Calculations on a sheet of MgI2 (-1.6% in-plane uniaxial strain perpendicular to the shortest lattice vector) with vdW-DF-cx yield an EA of 2.5 eV. With DFT (PBE), we obtain for a sheet of ordered Sn0.5Ge0.5Bi2Te4 an EA of 3.5 eV. With r2SCAN meta-GGA, we obtain for a sheet of Bi3SbTe6 (strained +0.8% along both in-plane axes) an EA of 4.5 eV. Calculations on a sheet of SnSSe with DFT-LDA (remark: doubtful) yield an EA of 5.6 eV. Calculations on a sheet of ordered Mo0.5W0.5Se2 with HSE06 hybrid DFT (remark: doubtful: the k-points may have missed a band edge, or a crossing of bands) yield an EA of 5.2 eV. Calculations on a sheet of Sc2Pb2S5 with DFT (PBEsol) yield an EA of 5.7 eV. With DFT (PBE), we obtain for a sheet of ordered TiSe0.5Te1.5 (remark: doubtful) an EA of 5.1 eV. Calculations on a sheet of As2Te3 (strained +1.6% along both in-plane axes) with LDA+SOC yield an EA of 4.6 eV. Calculations on a sheet of ZrSeS with DFT (PBE) yield an EA of 5.2 eV. With HSE06 hybrid DFT, we obtain for a sheet of MoS2 (+1.5% in-plane uniaxial strain perpendicular to the shortest lattice vector) an EA of 4.4 eV. Calculations on a sheet of SnO (+1% uniaxial strain along the shortest lattice vector) with DFT-LDA yield an EA of 2.7 eV. Calculations on a sheet of Al4Se3S with DFT (PBE) yield an EA of 3.9 eV.